Compound & Symmetry & Method & Remark & Result \\
\hline
rhombohedral Y2Rh3Zn & R-3m & DFT-r2SCAN & - & crystallographic density D_x 8.678 g/cc; avg. NN distance r_NN 2.671 angstrom; cell parameter a 5.532 angstrom; unit-cell parameter c 11.95 angstrom; average nearest-neighbor distance at the 16-coordinate Y site 3.155 angstrom \\
trigonal Ge5S2Se6Te2 & P3m1 & rVV10 & - & crystallographic density D_x 5.293 g/cc; avg. NN distance r_NN 2.654 angstrom; cell parameter a 3.642 angstrom; unit-cell parameter c 31.58 angstrom; average distance from the Ge site to the atoms in its nearest-neighbour shell 2.646 angstrom \\
tetragonal HgHf2Ti & P4/mmm & DFT-r2SCAN & - & crystallographic density D_x 12.39 g/cc; avg. NN distance r_NN 3.020 angstrom; cell parameter a 3.078 angstrom; unit-cell parameter c 8.563 angstrom; average nearest-neighbor distance at the 12-coordinate Hg site 3.097 angstrom \\
orthorhombic Mo2Al3 & Fdd2 & DFT-r2SCAN & - & crystallographic density D_x 6.059 g/cc; avg. NN distance r_NN 2.574 angstrom; cell parameter a 9.012 angstrom; lattice parameter b 12.63 angstrom; unit-cell parameter c 5.256 angstrom; average nearest-neighbor distance at the 13-coordinate Mo site 2.867 angstrom \\
orthorhombic ordered Mo0.375W0.625 & Pmm2 & DFT-r2SCAN & - & crystallographic density D_x 15.62 g/cc; avg. NN distance r_NN 2.593 angstrom; cell parameter a 5.026 angstrom; lattice parameter b 5.063 angstrom; unit-cell parameter c 5.044 angstrom; average nearest-neighbor distance at the 14-coordinate Mo site 2.932 angstrom \\
MoSbAs & Cmc21 & DFT-r2SCAN & - & crystallographic density D_x 8.322 g/cc; avg. NN distance r_NN 2.601 angstrom; cell parameter a 3.362 angstrom; lattice parameter b 12.38 angstrom; unit-cell parameter c 5.609 angstrom; average nearest-neighbor distance at the 5-coordinate Sb site 2.749 angstrom \\
rhombohedral OsAlCl6 & R-3m & DFT-r2SCAN & not the ground state & crystallographic density D_x 2.720 g/cc; avg. NN distance r_NN 2.338 angstrom; cell parameter a 12.34 angstrom; unit-cell parameter c 5.969 angstrom; average nearest-neighbor distance at the 14-coordinate Al site 3.509 angstrom \\
tetragonal MgIn3 & I4/mmm & DFT-r2SCAN & - & crystallographic density D_x 6.298 g/cc; avg. NN distance r_NN 3.205 angstrom; cell parameter a 4.533 angstrom; unit-cell parameter c 9.464 angstrom; average nearest-neighbor distance at the 12-coordinate Mg site 3.253 angstrom \\
LuYO3 & P21/m & DFT-r2SCAN & - & crystallographic density D_x 6.442 g/cc; avg. NN distance r_NN 2.165 angstrom; cell parameter a 5.430 angstrom; lattice parameter b 3.702 angstrom; unit-cell parameter c 8.044 angstrom; conventional-cell β 96.16 degrees \\
cubic BaSrCuAg & F-43m & DFT-r2SCAN & - & crystallographic density D_x 5.434 g/cc; avg. NN distance r_NN 3.401 angstrom; cell parameter a 7.854 angstrom; average nearest-neighbor distance at the 8-coordinate Cu site 3.401 angstrom \\
trigonal TiSnTaSe6 & P3m1 & r2SCAN+rVV10 & - & crystallographic density D_x 6.441 g/cc; avg. NN distance r_NN 2.616 angstrom; cell parameter a 3.628 angstrom; unit-cell parameter c 18.57 angstrom; average nearest-neighbor distance at the 6-coordinate Sn site 2.661 angstrom \\
In5N2P2As & R3m & DFT-r2SCAN & - & crystallographic density D_x 5.600 g/cc; avg. NN distance r_NN 2.340 angstrom; cell parameter a 3.933 angstrom; unit-cell parameter c 49.07 angstrom; average distance from the In site to the atoms in its nearest-neighbour shell 2.391 angstrom \\
rhombohedral Mg2AlBiO6 & R3 & DFT-r2SCAN & - & crystallographic density D_x 5.904 g/cc; avg. NN distance r_NN 1.968 angstrom; cell parameter a 5.156 angstrom; unit-cell parameter c 13.95 angstrom; average distance from the Mg site to the atoms in its nearest-neighbour shell 2.090 angstrom \\
Ti3AlB & Pm-3m & DFT-r2SCAN & - & crystallographic density D_x 3.906 g/cc; avg. NN distance r_NN 2.305 angstrom; cell parameter a 4.257 angstrom; average nearest-neighbor distance at the 12-coordinate Al site 3.010 angstrom \\
orthorhombic Nb5Ge & Cmmm & DFT-r2SCAN & - & crystallographic density D_x 8.511 g/cc; avg. NN distance r_NN 2.801 angstrom; cell parameter a 4.427 angstrom; lattice parameter b 13.63 angstrom; unit-cell parameter c 3.474 angstrom; mean interatomic distance between niobium and its 8 nearest neighbouring atoms 2.837 angstrom \\
orthorhombic ordered HgTe0.5Se0.5 & Pmn2_1 & r2SCAN+D3(BJ) & - & crystallographic density D_x 8.269 g/cc; avg. NN distance r_NN 2.668 angstrom; cell parameter a 4.357 angstrom; lattice parameter b 8.970 angstrom; unit-cell parameter c 6.246 angstrom; mean interatomic distance between selenium and its 3 nearest neighbouring atoms 2.630 angstrom \\